Calculated properties

rev-vdW-DF2 run on W2VSe6 (tungsten vanadium selenide) (space group C2/m, monoclinic) finished: average nearest-neighbor distance at the 8-coordinate W site = 2.644 Å